Calculated properties

r2SCAN gives Nb2Ge in Pnma an energy above competing phases of -16 meV/atom and a states at Fermi level of 0.37 per eV per atom.
r2SCAN+rVV10 predicts that Hg4Ga2Te6IBr in Cm has a bulk modulus of 23 GPa.
PBEsol predicts that Nd2MgO3 in Immm has a formation energy of -2.7 eV/atom.
PBEsol predicts that LiY2NCl2 in P63/mmc has a density of 4.27 g/cm³, an energy above competing phases of 74 meV/atom and a states at Fermi level of 0.23 per eV per atom.
r2SCAN predicts that a PbSc3Te6(01-18) slab in R-3 has a work function of 5.2 eV.
PBEsol gives the (211) surface of HfZnGa2 in P4/mmm a work function of 4.1 eV.
r2SCAN gives YScSe3 in Pnma a density of 5.07 g/cm³, an energy above competing phases of 23 meV/atom and a cohesive energy of 5.21 eV/atom.
r2SCAN predicts that MgZn2N2 in P-3m1 has a lattice thermal conductivity in its best direction at 300 K by the Boltzmann equation in r2SCAN of 3.77 W/(m K), a mean lattice thermal conductivity with one isotope of each element at 300 K by the Boltzmann equation in r2SCAN of 3.68 W/(m K), a share of the heat-carrying phonons' scattering that is by four-phonon collisions at 300 K by the Boltzmann equation in r2SCAN of 23.4 %, a free path beyond which half of the heat is carried at 300 K by the Boltzmann equation in r2SCAN of 6.1 nm, a lattice thermal conductivity along a at 300 K by the Boltzmann equation in r2SCAN of 3.60 W/(m K) and a lattice thermal conductivity along b at 300 K by the Boltzmann equation in r2SCAN of 3.60 W/(m K).
r2SCAN gives Pd2TiO6 in C2/m a density of 5.81 g/cm³, an energy above competing phases of 21 meV/atom and a cohesive energy of 4.71 eV/atom.
anisotropic Eliashberg theory in PBEsol gives BaGe3 in P63/mmc a superconducting temperature by anisotropic Eliashberg theory of 5.0 K. Measurements on it find a superconducting temperature of 4 K (P63/mmc).
r2SCAN gives TiAg7Cd3Al3B4 in P3m1 a shear modulus of 43 GPa and a Young's modulus of 113 GPa.
Boltzmann equation in PET-OMat, on a structure that the potential relaxed and DFT didn't, with Be's mass set to 24.3 predicts that BeCr2O4 in Fd-3m (temperature: 300, mass of: Be, mass: 24.3) has a share of the lattice thermal conductivity that is tunnelling between modes at 300 K by the Boltzmann equation in a learned potential, with one element's mass changed of 2.42 %, a share of the heat-carrying phonons' scattering that is by four-phonon collisions at 300 K by the Boltzmann equation in a learned potential, with one element's mass changed of 3.2 %, a free path beyond which half of the heat is carried at 300 K by the Boltzmann equation in a learned potential, with one element's mass changed of 71.7 nm, a lattice thermal conductivity along a at 300 K by the Boltzmann equation in a learned potential, with one element's mass changed of 23.61 W/(m K), a lattice thermal conductivity along b at 300 K by the Boltzmann equation in a learned potential, with one element's mass changed of 23.61 W/(m K) and a lattice thermal conductivity along c at 300 K by the Boltzmann equation in a learned potential, with one element's mass changed of 23.61 W/(m K).